crystal  symmetry  case  functional  remark  substitution energy E_sub [eV]
TiIrPt2  P4/mmm  Ag substituting for Pt, 1 in 16  HSE06 hybrid DFT  -  1.76
BC8 elemental silicon  -  Cd_Si, site fraction 1/64  r2SCAN meta-GGA  -  1.37
Ga7InN8  Pm  Al_Ga (site 2 of 7), site fraction 1/14  PBEsol+D3(BJ)  doubtful: it includes the strain energy of another functional's geometry  -1.75
Cd2SnBr6  C2/m  In substituting for Cd, 1 in 8  DFT-LDA  doubtful: it includes the strain energy of another functional's geometry  0.74